DFT results

crystal  space group  system  functional  remark  zero phonon line (hole capture at charge +1) [eV]  relaxation energy (hole capture at charge +1) [eV]  mean phonon energy (hole capture at charge +1) [meV]  lower bound on the Huang Rhys factor (hole capture at charge +1)  classical barrier to nonradiative capture (hole capture at charge +1) [eV]  emission peak if radiative (hole capture at charge +1) [eV]
Ba2CaBi2  Cmc21  interstitial Ba  r2SCAN+rVV10 with HSE06 band edges  further charges may be stable  1.16  0.21  12  17.5  1.07  0.95